Formula; Symmetry; System; Theory; Remark; Result
monoclinic HfO₂; P2₁/c; nitrogen–niobium complex (Nᵢ–Nb(Hf)), charge -1, spin 1/2, about C1 symmetry, nucleus: O with 3 Hf at 2.14 to 2.24 Å and 1 Nb at 2.23 Å, 2.23 Å from the atom with the most spin; r2SCAN on HSE06 geometries; "this charge is never the stable one; in a test radical the isotropic part was over 25% off the all-electron value"; "a_iso(¹⁷O) -4.30 MHz; ¹⁷O dipolar hyperfine coupling T (A∥ = a_iso + 2T) -4.23 MHz"
monoclinic ZrO2; P21/c; F on O's site next to Ge on Zr's site, charge 0, spin 1/2, on the O site with 3 Zr at a mean 2.09 Å, about C1 symmetry, nucleus: O with 3 Zr at 2.12 to 2.24 Å and 1 Ge at 2.23 Å, 2.23 Å from the atom with the most spin; HSE06; this charge is never the stable one; "a_iso(¹⁷O) -85.0 MHz; ¹⁷O dipolar hyperfine coupling T (A∥ = a_iso + 2T) -15.0 MHz; CQ(¹⁷O) -1.68 MHz; asymmetry parameter of the electric-field-gradient (EFG) tensor 0.51; Voronoi atomic spin population ρ 0.102 electrons; s-projected spin magnetization within the atom's PAW sphere 0.010 electrons"
MgO; Fm-3m; F on O's site next to a vacancy of Mg, charge +2, spin 3/2, about C2v symmetry, nucleus: O with 5 Mg at 2.13 to 2.25 Å, 2.96 Å from the atom with the most spin; PBEsol on HSE06 geometries; HSE06, which gave the structure, may spread the hole too far; "a_iso(¹⁷O) -7.95 MHz; ¹⁷O dipolar hyperfine coupling T (A∥ = a_iso + 2T) -19.9 MHz; CQ(¹⁷O) -6.83 MHz; Voronoi atomic spin population ρ 0.509 electrons"
α-Al₂O₃; -; tantalum-for-aluminum substitution (TaAl), charge 0, spin 1, about C3 symmetry, nucleus: O with 3 Al at 1.81 to 1.97 Å and 1 Ta at 2.05 Å, 2.05 Å from the atom with the most spin, mean of 3 alike; r2SCAN on HSE06 geometries; in a test radical the isotropic part was over 25% off the all-electron value; "a_iso(¹⁷O) -2.69 MHz; ¹⁷O dipolar hyperfine coupling T (A∥ = a_iso + 2T) 2.23 MHz"
C-type Y₂O₃; -; hydrogen–aluminum complex (Hᵢ–Al(Y)), charge +2, spin 1/2, on the Y site with 6 O at a mean 2.28 Å, about C1 symmetry, nucleus: O with 1 Al at 1.82 Å and 3 Y at 2.37 to 2.60 Å, 2.83 Å from the atom with the most spin; PBEsol on HSE06 geometries; -; "a_iso(¹⁷O) -5.55 MHz; ¹⁷O dipolar hyperfine coupling T (A∥ = a_iso + 2T) -13.7 MHz; CQ(¹⁷O) -2.01 MHz; Voronoi atomic spin population ρ 0.090 electrons"
rutile TiO2; P42/mnm; vanadium (V, which isn't a vacancy) on Ti's site, charge 0, spin 1/2, about C2v symmetry, nucleus: O with 3 Ti at 1.93 to 2.00 Å, 5.45 Å from the atom with the most spin, mean of 4 alike; DD-PBE0 on HSE06 geometries; its structure isn't quite that of the measured centre; "a_iso(¹⁷O) -1.18 MHz; ¹⁷O dipolar hyperfine coupling T (A∥ = a_iso + 2T) -0.03 MHz; Voronoi atomic spin population ρ 0.000 electrons"
HfSiO₄; I4₁/amd; vanadium-for-hafnium substitution, charge -1, spin 1, about Cs symmetry, nucleus: O with 1 Si at 1.62 Å, 1 V at 2.16 Å and 1 Hf at 2.21 Å, 2.16 Å from the atom with the most spin; PBEsol on HSE06 geometries; -; "a_iso(¹⁷O) 1.91 MHz; ¹⁷O dipolar hyperfine coupling T (A∥ = a_iso + 2T) 0.54 MHz; CQ(¹⁷O) 3.00 MHz; Voronoi atomic spin population ρ 0.022 electrons"
rutile GeO₂; -; manganese-for-germanium substitution (MnGe), charge 0, spin 3/2, about D2h symmetry, nucleus: O with 2 Ge at 1.88 Å and 1 Mn at 1.91 Å, 1.91 Å from the atom with the most spin, mean of 2 alike; HSE06; -; "a_iso(¹⁷O) 2.72 MHz; ¹⁷O dipolar hyperfine coupling T (A∥ = a_iso + 2T) 2.25 MHz; CQ(¹⁷O) 8.08 MHz; asymmetry parameter of the electric-field-gradient (EFG) tensor 0.15; Voronoi atomic spin population ρ -0.001 electrons; s-projected spin magnetization within the atom's PAW sphere -0.001 electrons"
beta-Ga₂O₃; -; titanium–germanium complex (TiGa–GeGa), charge +1, spin 1/2, on the Ga site with 4 O at a mean 1.84 Å and the Ga site with 6 O at a mean 2.00 Å, about C1 symmetry, nucleus: O with 2 Ga at 1.82 to 1.94 Å and 1 Ti at 2.00 Å, 2.0 Å from the atom with the most spin; r2SCAN on HSE06 geometries; in a test radical the isotropic part was over 25% off the all-electron value; "a_iso(¹⁷O) 2.04 MHz; ¹⁷O dipolar hyperfine coupling T (A∥ = a_iso + 2T) -2.05 MHz"
InGaZnO₄; P2/m; fluorine–lithium complex (Fᵢ–Li(Zn)), Ga and Zn ordered in rows, charge +1, spin 3/2, about C1 symmetry, nucleus: O with 2 Ga at 1.83 to 2.05 Å and 1 Zn at 2.21 Å, with the most spin; HSE06; -; "a_iso(¹⁷O) -16.2 MHz; ¹⁷O dipolar hyperfine coupling T (A∥ = a_iso + 2T) -34.1 MHz; CQ(¹⁷O) -9.98 MHz; asymmetry parameter of the electric-field-gradient (EFG) tensor 0.44; Voronoi atomic spin population ρ 0.646 electrons; s-projected spin magnetization within the atom's PAW sphere 0.011 electrons"
ZnO; -; tin–copper complex (SnZn–CuZn), charge +2, spin 1/2, about C1 symmetry, nucleus: O with 4 Zn at 1.96 to 1.98 Å, 4.88 Å from the atom with the most spin; PBEsol on HSE06 geometries; -; "a_iso(¹⁷O) -1.94 MHz; ¹⁷O dipolar hyperfine coupling T (A∥ = a_iso + 2T) -2.02 MHz; CQ(¹⁷O) -0.42 MHz; Voronoi atomic spin population ρ 0.012 electrons"